{"formula": "breaking of the Ge-O bond in a cluster model of GeO2, GeF3-OGe(OH)3, by HF with H3O⁺ participation in the aqueous phase", "case": "1 M pre-complexed etchant, +3 explicit H2O, associative route", "xc": "ωB97M-V/SMD//B3LYP-D4", "remark": "this method missed its lab check", "gas-phase electronic energy component of the Gibbs free energy of activation at 25 °C [kJ/mol]": 42.5, "contribution of implicit solvation to the free energy of activation at 25 °C [kJ/mol]": -3.3, "zero-point component ΔE_ZPE of the Gibbs activation energy at 25 °C [kJ/mol]": -0.9, "thermal enthalpy term in the activation free energy at 25 °C [kJ/mol]": -3.1, "−TΔS contribution to ΔG‡ at 25 °C [kJ/mol]": 5.4}
{"formula": "silicon (100) surface, 2×1 dimer reconstruction, with one hydrogen atom on each dimer atom", "case": "tetrakis(dimethylamido)molybdenum adsorbed, in-plane cell area 1.18 nm², pressure of the gas 10 Pa", "xc": "transition-state theory on HSE06-D3(BJ)//r2SCAN+rVV10", "remark": "not checked against measurements; an electron probably moves on adsorption", "log10 of the fractional coverage of physisorbed or chemisorbed intact molecules in equilibrium with the gas at 250 °C, not counting reactions": -7.1}
{"formula": "hydrogenated amorphous silicon, with 10% H (modelled as H12Si108)", "case": "reaction Si-H + H2 → Si-H + H2 of one molecule with one Si-H bond, at one 1.5 Å bond picked as typical, with the attacked Si bonded to H at 1.50, Si at 2.33, Si at 2.35 and Si at 2.48 Å, and the leaving H to 1 Si", "xc": "rev-vdW-DF2 on r2SCAN+rVV10 geometries", "remark": "not checked against measurements; a learned potential made the glass; some cells of the glass have a lower form", "insertion energy of the intact molecule from the gas phase to a site beside the bond in the empty glass [eV]": 0.16}
{"formula": "GaAs", "sg": "F-43m", "case": "under a constant hydrostatic pressure of 8 GPa, in tension along [111], other stresses relaxed, stress and strain counted from the hydrostatic state", "xc": "RPBE", "tensile stress (true) at 15% extension [GPa]": 17.0, "tensile stress (true) at 17.5% extension [GPa]": 18.2, "tensile stress (true) at 20% extension [GPa]": 18.7, "tensile stress (true) at 21.3% extension [GPa]": 18.8, "tensile stress (true) at 22.5% extension [GPa]": 18.7, "tensile stress (true) at 23.8% extension [GPa]": 18.5}